Compound, Symmetry, System, Method, Calculated smallest direct gap [eV]
Al1 Ga2 N1 P2, "P3m1, trigonal", "(11-20) slab, 5.5 Å film", WC, 0.582